a-InGaZnO4 cooled at a rate of 3 × 10¹² K/s, O atom (bonded to 1 In and 2 Ga; 2.98 Å from the defect) at an O vacancy holding one H (charge -1; as H on metal; the missing O was bonded to 1 In, 1 Ga and 2 Zn; nearest metals Ga at 1.2 Å, Ga at 1.7 Å, Ga at 2.8 Å, Zn at 3.0 Å and In at 3.3 Å) | HSE06 on r2SCAN geometries (remark: such values missed their lab check; a learned potential made the glass; it may ionize in a larger cell; metals trap two of the electrons, and in HSE06 such forms are almost never as stable as charge +1) | C_Q (e²qQ/h) of ¹⁷O 4.19 MHz
amorphous In-Ga-Zn-O (In:Ga:Zn = 1:2:1), O atom (bonded to 1 In and 3 Zn; 3.43 Å from the defect) at an O vacancy (charge +2; the missing O was bonded to 2 Ga and 1 Zn; nearest metals Zn at 2.2 Å, Ga at 2.3 Å, Ga at 2.3 Å, Ga at 3.0 Å and Ga at 3.2 Å) | HSE06 on r2SCAN geometries (remark: such values missed their lab check; a learned potential made the glass) | C_Q (e²qQ/h) of ¹⁷O 1.58 MHz
glassy In2O3, O atom (bonded to 4 In; 3.89 Å from the defect) at an O vacancy (charge +2; the missing O was bonded to 4 In; nearest metals In at 2.0 Å, In at 2.4 Å, In at 2.5 Å, In at 2.7 Å and In at 3.2 Å) | LAK on r2SCAN geometries (remark: such values missed their lab check; a learned potential made the glass; includes a lasting rearrangement of the glass) | C_Q (e²qQ/h) of ¹⁷O -2.68 MHz
glassy Ga2O3, O atom (neighbours Ga at 1.85 Å (which has 4 O), Ga at 1.89 Å (5 O), Ga at 2.04 Å (5 O); 2.37 Å from the defect) at an O vacancy (charge +2; the missing O was bonded to 3 Ga; nearest metals Ga at 2.1 Å, Ga at 2.1 Å, Ga at 2.3 Å, Ga at 2.7 Å and Ga at 3.1 Å) | LAK on r2SCAN geometries (remark: such values missed their lab check; a learned potential made the glass) | C_Q (e²qQ/h) of ¹⁷O 6.31 MHz | EFG asymmetry parameter η 0.40
amorphous In-Ga-Zn-O (In:Ga:Zn = 1:3:6), O atom (bonded to 1 Ga and 3 Zn at 1.88 to 2.05 Å), sample 2, generated by quenching, no defect introduced | HSE06 on r2SCAN geometries (remark: such values missed their lab check; a learned potential made the glass) | C_Q (e²qQ/h) of ¹⁷O 3.14 MHz
amorphous In-Ga-Zn-O (In:Ga:Zn = 1:1:4), O atom (bonded to 2 In, 1 Ga and 1 Zn at 1.89 to 2.37 Å), sample 3, generated by quenching, no defect introduced | LAK on r2SCAN geometries (remark: such values missed their lab check; a learned potential made the glass) | C_Q (e²qQ/h) of ¹⁷O -1.54 MHz
amorphous In-Zn oxide (In:Zn = 1:3), O atom (bonded to 2 In and 2 Zn; 3.91 Å from the defect) at an O vacancy holding one H (charge -1; as H on metal; the missing O was bonded to 1 In and 3 Zn; nearest metals Zn at 1.5 Å, Zn at 1.7 Å, Zn at 1.8 Å, Zn at 2.6 Å and Zn at 2.9 Å) | HSE06 on r2SCAN geometries (remark: such values missed their lab check; a learned potential made the glass; metals trap two of the electrons, and in HSE06 such forms are almost never as stable as charge +1; the sign means little, as η is near 1) | C_Q (e²qQ/h) of ¹⁷O -2.23 MHz
amorphous In-Ga-Zn oxide (In:Ga:Zn = 2:3:1), O atom (neighbours Ga at 1.87 Å (which has 5 O), Ga at 1.87 Å (4 O), In at 2.14 Å (6 O); 2.33 Å from the defect) at interstitial H (charge -1; as H on metal; nearest metals In at 1.8 Å, Ga at 1.8 Å, Zn at 2.8 Å, Ga at 3.0 Å and In at 3.1 Å) | HSE06 on r2SCAN geometries (remark: such values missed their lab check; a learned potential made the glass; usually not the lowest form at this charge) | C_Q (e²qQ/h) of ¹⁷O 6.72 MHz | EFG asymmetry parameter η 0.20
amorphous In-Ga-Zn-O (In:Ga:Zn = 4:1:1), O atom (bonded to 3 In; 2.66 Å from the defect) at an O vacancy (charge 0; the missing O was bonded to 3 In and 1 Zn; nearest metals In at 1.7 Å, In at 2.1 Å, Zn at 2.3 Å, In at 2.4 Å and Zn at 3.3 Å) | HSE06 on r2SCAN geometries (remark: such values missed their lab check; a learned potential made the glass; it may ionize in a larger cell) | C_Q (e²qQ/h) of ¹⁷O 1.93 MHz
amorphous In-Ga-Zn oxide (In:Ga:Zn = 4:2:3), O atom (of a hydroxyl; neighbours Ga at 2.11 Å (which has 6 O), In at 2.18 Å (6 O), In at 2.51 Å (6 O); H at 1.008 Å; 1.01 Å from the defect) at interstitial H (charge +1; as a hydroxyl; nearest metals Ga at 2.5 Å, In at 2.5 Å, In at 2.6 Å, Ga at 2.7 Å and In at 2.8 Å) | LAK on r2SCAN geometries (remark: such values missed their lab check; a learned potential made the glass) | C_Q (e²qQ/h) of ¹⁷O -3.72 MHz | EFG asymmetry parameter η 0.64
amorphous In-Zn oxide (In:Zn = 1:2), O atom (bonded to 2 In and 2 Zn; 3.58 Å from the defect) at an O vacancy holding one H (charge -1; as H on metal; the missing O was bonded to 1 In and 2 Zn; nearest metals Zn at 1.8 Å, Zn at 2.0 Å, In at 2.2 Å, In at 3.2 Å and Zn at 3.3 Å) | LAK on r2SCAN geometries (remark: such values missed their lab check; a learned potential made the glass; it may ionize in a larger cell; metals trap two of the electrons, and in HSE06 such forms are almost never as stable as charge +1) | C_Q (e²qQ/h) of ¹⁷O 4.61 MHz
amorphous Ga-Zn-O with Ga:Zn = 2:1, O atom (bonded to 3 Ga; 3.45 Å from the defect) at interstitial H (charge -1; as a hydroxyl; nearest metals Ga at 2.4 Å, Zn at 2.4 Å, Ga at 2.7 Å, Ga at 2.9 Å and Ga at 2.9 Å) | LAK on r2SCAN geometries (remark: such values missed their lab check; a learned potential made the glass; metals trap two of the electrons, and in HSE06 such forms are almost never as stable as charge +1; includes a lasting rearrangement of the glass) | C_Q (e²qQ/h) of ¹⁷O 5.11 MHz
amorphous In-Ga-Zn oxide (In:Ga:Zn = 5:1:6), O atom (bonded to 1 Ga and 3 Zn; 2.71 Å from the defect) at an O vacancy holding one H (charge -1; as H on metal; the missing O was bonded to 1 In, 1 Ga and 1 Zn; nearest metals Ga at 1.8 Å, Zn at 2.1 Å, In at 2.7 Å, In at 3.0 Å and Zn at 3.0 Å) | HSE06 on r2SCAN geometries (remark: such values missed their lab check; a learned potential made the glass; it may ionize in a larger cell; metals trap two of the electrons, and in HSE06 such forms are almost never as stable as charge +1; includes a lasting rearrangement of the glass) | C_Q (e²qQ/h) of ¹⁷O -3.34 MHz
amorphous In-Ga-Zn-O (In:Ga:Zn = 5:1:3), O atom (bonded to 3 In and 1 Zn at 1.96 to 2.41 Å), sample 4, generated by quenching, no defect introduced | HSE06 on r2SCAN geometries (remark: such values missed their lab check; a learned potential made the glass) | C_Q (e²qQ/h) of ¹⁷O 3.08 MHz
amorphous In-Zn-O with In:Zn = 5:1, O atom (bonded to 2 In and 2 Zn at 1.94 to 2.30 Å), sample 1, generated by quenching, no defect introduced | LAK on r2SCAN geometries (remark: such values missed their lab check; a learned potential made the glass) | C_Q (e²qQ/h) of ¹⁷O 1.76 MHz
amorphous In-Ga-Zn-O (In:Ga:Zn = 1:3:2), O atom (bonded to 2 Ga and 1 Zn; to 1 Ga and 3 Zn without the defect; 1.63 Å from the defect) at an O vacancy (charge +2; the missing O was bonded to 1 In, 1 Ga and 1 Zn; nearest metals Zn at 1.7 Å, Ga at 2.0 Å, In at 2.3 Å, Ga at 2.6 Å and Ga at 2.8 Å) | HSE06 on r2SCAN geometries (remark: such values missed their lab check; a learned potential made the glass) | C_Q (e²qQ/h) of ¹⁷O 3.51 MHz
amorphous In-Ga-Zn-O (In:Ga:Zn = 2:1:1), O atom (bonded to 1 In, 1 Ga and 1 Zn; 2.74 Å from the defect) at interstitial H (charge +1; as a hydroxyl; nearest metals Zn at 2.5 Å, Ga at 2.5 Å, In at 2.6 Å, Ga at 2.7 Å and In at 2.8 Å) | DFT (r2SCAN) (remark: such values missed their lab check; a learned potential made the glass; the sign means little, as η is near 1) | C_Q (e²qQ/h) of ¹⁷O 2.56 MHz | EFG asymmetry parameter η 0.90
amorphous Ga-Zn-O with Ga:Zn = 1:1, O atom (bonded to 1 Ga and 3 Zn at 1.91 to 2.19 Å), sample 2, generated by quenching, no defect introduced | LAK on r2SCAN geometries (remark: such values missed their lab check; a learned potential made the glass) | C_Q (e²qQ/h) of ¹⁷O 4.42 MHz
amorphous In-Ga-Zn-O (In:Ga:Zn = 10:1:1), O atom (bonded to 2 In and 1 Ga; to 2 In, 1 Ga and 1 Zn without the defect; 3.07 Å from the defect) at an O vacancy holding one H (charge +1; as H on metal; the missing O was bonded to 3 In; nearest metals In at 2.1 Å, In at 2.3 Å, In at 2.4 Å, In at 2.9 Å and Zn at 3.2 Å) | LAK on r2SCAN geometries (remark: such values missed their lab check; a learned potential made the glass) | C_Q (e²qQ/h) of ¹⁷O 4.07 MHz
amorphous In-Ga-O with In:Ga = 3:1, O atom (bonded to 1 In and 2 Ga; to 2 In and 2 Ga without the defect; 2.85 Å from the defect) at interstitial H (charge -1; as H on metal; nearest metals Ga at 1.5 Å, In at 2.3 Å, In at 2.5 Å, In at 3.3 Å and Ga at 3.4 Å) | HSE06 on r2SCAN geometries (remark: such values missed their lab check; a learned potential made the glass; usually not the lowest form at this charge; includes a lasting rearrangement of the glass) | C_Q (e²qQ/h) of ¹⁷O 4.86 MHz
amorphous In-Ga-Zn oxide (In:Ga:Zn = 3:2:1), O atom (bonded to 2 In and 1 Ga at 1.84 to 2.28 Å), defect-free, quenched sample 1 | LAK on r2SCAN geometries (remark: such values missed their lab check; a learned potential made the glass) | C_Q (e²qQ/h) of ¹⁷O 4.88 MHz
amorphous In-Ga-O with In:Ga = 1:2, O atom (bonded to 1 In and 2 Ga; 2.71 Å from the defect) at an O vacancy (charge 0; the missing O was bonded to 2 In and 2 Ga; nearest metals Ga at 1.5 Å, In at 1.9 Å, In at 2.3 Å, Ga at 2.5 Å and Ga at 3.4 Å) | DFT (r2SCAN) (remark: such values missed their lab check; a learned potential made the glass) | C_Q (e²qQ/h) of ¹⁷O 5.85 MHz | EFG asymmetry parameter η 0.69
amorphous In-Ga-O with In:Ga = 1:1, O atom (bonded to 3 In and 1 Ga; 3.20 Å from the defect) at an O vacancy (charge 0; the missing O was bonded to 1 In and 2 Ga; nearest metals Ga at 1.5 Å, Ga at 1.6 Å, In at 2.3 Å, In at 3.5 Å and Ga at 3.6 Å) | HSE06 on r2SCAN geometries (remark: such values missed their lab check; a learned potential made the glass; includes a lasting rearrangement of the glass; the sign means little, as η is near 1) | C_Q (e²qQ/h) of ¹⁷O 2.27 MHz
amorphous In-Zn-O with In:Zn = 2:1, O atom (bonded to 4 In; 3.63 Å from the defect) at an O vacancy holding one H (charge -1; as H on metal; the missing O was bonded to 3 In and 1 Zn; nearest metals Zn at 1.8 Å, In at 1.8 Å, In at 2.2 Å, Zn at 2.9 Å and In at 3.2 Å) | HSE06 on r2SCAN geometries (remark: such values missed their lab check; a learned potential made the glass; it may ionize in a larger cell; metals trap two of the electrons, and in HSE06 such forms are almost never as stable as charge +1) | C_Q (e²qQ/h) of ¹⁷O -1.27 MHz
amorphous In-Ga-Zn-O (In:Ga:Zn = 3:1:2), O atom (bonded to 1 In, 1 Ga and 1 Zn; to 2 In and 1 Ga without the defect; 3.16 Å from the defect) at interstitial H (charge -1; as H on metal; nearest metals Ga at 1.6 Å, Zn at 2.1 Å, In at 3.1 Å, Zn at 3.2 Å and In at 3.3 Å) | DFT (r2SCAN) (remark: such values missed their lab check; a learned potential made the glass; usually not the lowest form at this charge; includes a lasting rearrangement of the glass) | C_Q (e²qQ/h) of ¹⁷O -3.94 MHz | EFG asymmetry parameter η 0.30
amorphous In-Ga oxide (In:Ga = 1:5), O atom (of a hydroxyl; neighbours Ga at 1.94 Å (which has 5 O), Ga at 2.16 Å (5 O); H at 0.978 Å; 0.98 Å from the defect) at interstitial H (charge -1; as a hydroxyl; nearest metals Ga at 2.6 Å, Ga at 2.6 Å, Ga at 2.7 Å, Ga at 2.8 Å and Ga at 2.8 Å) | LAK on r2SCAN geometries (remark: such values missed their lab check; a learned potential made the glass; metals trap two of the electrons, and in HSE06 such forms are almost never as stable as charge +1; includes a lasting rearrangement of the glass) | C_Q (e²qQ/h) of ¹⁷O -5.05 MHz | EFG asymmetry parameter η 0.68
amorphous In-Ga-Zn-O (In:Ga:Zn = 1:1:2), O atom (bonded to 1 Ga and 2 Zn; 2.88 Å from the defect) at an O vacancy holding one H (charge +1; as H on metal; the missing O was bonded to 1 In, 1 Ga and 2 Zn; nearest metals Zn at 1.9 Å, Ga at 1.9 Å, In at 2.2 Å, Zn at 2.4 Å and In at 3.4 Å) | LAK on r2SCAN geometries (remark: such values missed their lab check; a learned potential made the glass) | C_Q (e²qQ/h) of ¹⁷O 4.38 MHz
amorphous In-Ga-Zn-O (In:Ga:Zn = 2:2:1), O atom (bonded to 3 In and 1 Ga at 1.84 to 2.34 Å), sample 7, generated by quenching, no defect introduced | LAK on r2SCAN geometries (remark: such values missed their lab check; a learned potential made the glass) | C_Q (e²qQ/h) of ¹⁷O -2.24 MHz